[RPBE//rev-vdW-DF2] the reaction AlH2I* → AlHI* + H* on Al-terminated γ-TiAl(110) (remark: a bond is so stretched that an adsorbate may be little more than its pieces): activation energy from the adsorbed reactant = 0.13 eV
[HSE06] ZrO2 with the monoclinic P21/c structure and dual cation substitution by Y (12.5%) and Mo (6.25%), stress-free, one quasi-random Zr26Y4Mo2O64 cell: orientationally averaged static dielectric constant, clamped cell = 21.3, lowest eigenvalue of the clamped static dielectric tensor = 16.6, intermediate principal clamped static permittivity ε^S = 22.3, largest principal static dielectric constant at fixed strain = 24.9
[RPBE//rev-vdW-DF2] surface reaction chain-C6(ads) → CCCC(ads) + C2(ads) on the (100) surface of CoSi terminated by Co and Si, chain-C6: a chain of bare carbon atoms (remark: the barrier may be far too high, as the path may not begin at the reactant's lowest pose): activation energy from the adsorbed reactant = 1.48 eV
[a collision-limit estimate on ωB97M-V//PBE0-D3(BJ) with Lindemann falloff] gas-phase reaction Al(C2H5)Br2 → Al(C2H5)Br + Br (remark: not checked against measurements): log10 of an upper bound on the rate constant in s⁻¹ at 300 °C, in 100 Pa of N2 = -21.0
[PBE0-D3(BJ)//ωB97X-D3(BJ)] O⁻ production by DEA to gas-phase RuO2I with RuOI as the neutral fragment (remark: not checked against measurements; a ground state's spin is unsure): thermochemical threshold at 0 K = 3.40 eV
[scalar-relativistic PBE0] isolated neutral Tc–Pt atom pair, lowest electronic state found, relative to the separate atoms (remark: not checked against measurements; lacks spin-orbit coupling, which matters here): interaction energy at a separation of 1.1 Å = 149.7 eV, interaction energy at a separation of 1.2 Å = 90.92 eV, interaction energy at a separation of 1.3 Å = 54.67 eV, interaction energy at a separation of 1.4 Å = 32.35 eV, interaction energy at a separation of 1.5 Å = 18.66 eV, interaction energy at a separation of 1.6 Å = 10.33 eV
[HSE06-D3(BJ)//r²SCAN+rVV10] non-crystalline SiO2 with 4.1 surface OH groups per square nanometer, reaction [C2F3O2]* + Hf(NMe2)4 → NMe2* + [C2F3O2]Hf(NMe2)3 (Hf(NMe2)4 = tetrakis(dimethylamido)hafnium) at a full inhibitor layer of CF3COOH (bound by CF3COOH + OH* → C2O2F3* + H2O; 3.4 per nm²), less one molecule per cell,, 1.45 nm² cell (remark: not checked against measurements; one patch of a glass that a learned potential made; the slab has a lower form): final-state energy with products adsorbed, relative to reactants at infinite separation = -1.03 eV
[r2SCAN] melt-quenched amorphous InGaZnO4 (quench rate 270 K/ps), In atom (bonded to 6 O; 3.85 Å from the defect) at an O vacancy holding one H (charge +1; as H on metal; the missing O was bonded to 1 In and 3 Zn; nearest metals Zn at 1.9 Å, Zn at 2.3 Å, In at 2.6 Å, Zn at 2.9 Å and Ga at 3.2 Å) (remark: such values missed their lab check, which had only other elements; a learned potential made the glass; includes a lasting rearrangement of the glass): indium-115 quadrupolar coupling C_Q = 253 MHz, asymmetry parameter η of the electric field gradient tensor = 0.46
[PBEsol] copper (space group Fm-3m, cubic), type-B ledge (close-packed, with a triangular microfacet as its riser) on the (111)-oriented surface, unreconstructed, one layer high, from the vicinal (221) surface with terraces 7.3 Å wide: E_step(unrelaxed) − E_step(relaxed) per step period = 42 meV, excess broken bonds over the flat terrace per repeat unit of the step edge (bond length ≤ 3.03 Å) = 2, translational period parallel to the ledge = 2.52 Å, step height = 2.06 Å
[rev-vdW-DF2] Mo(CH2CHCH2)Cp(CO)2 adsorbed on Mo(321) (remark: this method missed its lab check; some starts fell apart, so it may be short-lived): adsorption energy E_ads (negative = bound) = -5.69 eV, E_f (vs. Mo(s), CH4(g), H2O(g), H2(g)) = 6.81 eV
[transition-state theory on r²SCAN+rVV10] pristine W(110), bis(ethylcyclopentadienyl)ruthenium adsorbed on a full inhibitor layer of acetic acid (bound by AcOH → C2H3O2* + ½ H2; 7.4 per nm²), 1.48 nm² cell (remark: not checked against measurements; with estimated vibrations): log10(k_des/s⁻¹) for molecular desorption at 150 °C = 12.4
[transition-state theory on HSE06-D3(BJ)//r²SCAN+rVV10] non-crystalline Al2O3 with 7.2 surface OH groups per square nanometer, reaction OH* + Si(nBu)(OH)3 → C4H11O3Si* + H2O (Si(nBu)(OH)3 = butyltrihydroxysilane), 1.11 nm² cell, gas at 10 Pa (remark: r2SCAN+rVV10 missed its lab check on sticking probabilities; one patch of a glass that a learned potential made; the slab has a lower form; with estimated vibrations): activation energy for reaction out of the adsorbed state from the Arrhenius equation at 250 °C = 0.47 eV, lg(k/s⁻¹) for the reaction starting from the adsorbed state, 250 °C = 9.3, log10 of the reverse rate constant in s⁻¹ at 250 °C = 12.9, log10 of the reaction probability per impingement at T = 250 °C = 0.0
[harmonic transition-state theory on optB88-vdW//rev-vdW-DF2] breakdown of CC(O)CHCO already adsorbed on cobalt (0001) into OCCHCO* and adsorbed C (remark: the same calculation in rev-vdW-DF2 missed its lab check on barriers): base-10 logarithm of the forward reaction rate constant in s⁻¹ at 200 °C = 6.8, base-10 logarithm of the forward reaction rate constant in s⁻¹ at 300 °C = 7.9, base-10 logarithm of the forward reaction rate constant in s⁻¹ at 400 °C = 8.6, log10 of the site-normalized backward rate constant in s⁻¹ at unit coverages, 300 °C = 6.4
[HSE06 ΔSCF on r²SCAN+rVV10 geometries] pristine MgO (100) facet, O atom (in CHO2; bonded to C, and to Mg of the surface; accepting an H bond from O; one of 2 alike) of reacted HCOOH (split into CHO2 (on Mg) and H (on O)), coverage 0.71 per nm² (remark: other products may be lower): O 1s core ionization energy (relative to the vacuum level of the surface with no adsorbate, calibrated using one experimental peak) = 536.24 eV, O 1s chemical shift referenced to the substrate's own O 1s line = 2.55 eV
[r²SCAN-D4//ωB97X-D3(BJ)] gaseous Sn(OMe)⁻, triplet, anion of: methoxotin (remark: the singlet is spin-contaminated, so the true gap is probably about twice this): Eel(S = 0) − Eel(S = 1) = 0.18 eV
[LDA] tetragonal P42/nmc Hf0.5Zr0.5O2 with Ga substituting 6.25% of the cation sites and charge-compensating vacancies on 1.56% of the O sites, clamped to the polar phase's (001) plane at -3% biaxial strain, in its own lowest orientation, one quasi-random Hf15Zr15Ga2O63 cell (remark: not checked against measurements): average high-frequency dielectric constant ε∞ = 5.32
[rev-vdW-DF2] bond scission in CH2CH* to give CH2* and CH* on ZrSi2(021) with Si termination (axis convention c < a < b) (remark: this method missed its lab check): activation energy from the adsorbed reactant = 0.94 eV
[ωB97M-V//ωB97X-D3(BJ)] gas-phase dissociation RhCp(CNMe)⁺ → RhCp + CNMe⁺, CNMe: methyl isocyanide (remark: not checked against measurements): ΔE_diss(0 K) = 7.32 eV
[RPBE] ruthenium monosilicide (space group Pm-3m, cubic), substitutional Al on the Si site (remark: not checked against measurements): relative formation energy of Al (most stable site = 0) under extreme Ru-rich conditions, at which a native defect forms at no energy cost = 0.00 eV, relative formation energy of Al (most stable site = 0) under extreme Si-rich conditions, at which a native defect forms at no energy cost = 0.00 eV, relative formation energy of Al (most stable site = 0) at chemical potentials midway between the two limits = 0.00 eV
[PBEsol on r²SCAN geometries] Ti2AlN (space group P63/mmc, hexagonal), vacancy-mediated Cu diffusion, on Al's site, paired with a vacancy of Al (remark: not checked against measurements; activation energies built on it missed their lab check): barrier to migration parallel to the (001) plane = 0.79 eV, highest saddle-point energy for solute jumps, relative to the most stable solute–vacancy pair = 0.69 eV
[transition-state theory on RPBE//r²SCAN+rVV10] clean Si(001)-2×1 having a lone germanium atom in the subsurface position just under the site, reaction PH3(g) → PH2* + H* (dissociative adsorption) at the two atoms of one dimer (bare Si and bare Si), 2.36 nm² cell (remark: r2SCAN+rVV10 missed its lab check on barriers): log10 of the gas-surface reaction rate in s⁻¹ per free site at a reactant gas pressure of 1 Torr and 600 °C = 2.3, log10 of the gas-surface reaction rate in s⁻¹ per free site at a reactant gas pressure of 1 Torr and 800 °C = 2.4, log10 of the gas-surface reaction rate in s⁻¹ per free site at a reactant gas pressure of 1 Torr and 1000 °C = 2.5, base-10 logarithm of the rate constant (s⁻¹) at 400 °C, with the adsorbed state as the initial state = 8.1, base-10 logarithm of the rate constant (s⁻¹) at 600 °C, with the adsorbed state as the initial state = 9.2, base-10 logarithm of the rate constant (s⁻¹) at 800 °C, with the adsorbed state as the initial state = 9.8
[rev-vdW-DF2] reaction SiH2I2* → SiH2I* + I* on Si-terminated PtSi(011) (axes b < a < c) precovered with 6.3 Cl per nm², 1.58 nm² cell (remark: the barrier may be too high, as the path starts above the reactants' lowest state; the layer rearranges into a higher form than its reference, and a lower one may exist): length of the breaking I-Si bond in the transition state = 2.64 Å, modulus of the imaginary harmonic frequency of the transition structure on a rigid slab = 32 cm^-1, net Bader charge on the adsorbate in the activated complex = 0.35 e, ΔE_ZPE‡ for the forward reaction = -0.03 eV
[optB88-vdW//rev-vdW-DF2] ring cleavage of surface-bound cyclo[C(CHC)CCCHCHCH] to give the open-chain species CCHCHCHC(C)CHC* on Ru(0001) (remark: the same calculation in rev-vdW-DF2 missed its lab check): activation energy from the adsorbed reactant = 0.99 eV
[HSE06 on r²SCAN geometries] In-Ga-Zn oxide (amorphous, 3:1:2 metal atomic ratio), Zn atom (bonded to 4 O at 1.98 to 2.01 Å), defect-free, quenched sample 2 (remark: such values missed their lab check; a learned potential made the glass): zinc-67 quadrupolar coupling C_Q = -16.3 MHz